crystal	symmetry	method	ΔE$_f$ [eV/atom]
TlCuPTeSe2	P21/c	DFT-r2SCAN	-0.24